| compound | symmetry | functional | result |
|---|---|---|---|
| NaLiBe2As2 | P4/nmm | r2SCAN+rVV10 | density 3.49 g/cm³; energy above competing phases 15 meV/atom; cohesive energy 3.31 eV/atom |
| K₂P₃ | Fddd, No. 70 | r2SCAN+rVV10 | density 2.03 g/cm³; energy above competing phases -33 meV/atom; cohesive energy 3.06 eV/atom |
| KAuTe₂ | C2/m, No. 12 | HSEsol | density 5.59 g/cm³; energy above competing phases 7 meV/atom |
| Li2NiFe3F12 | P2 | HSE06 | density 3.86 g/cm³ |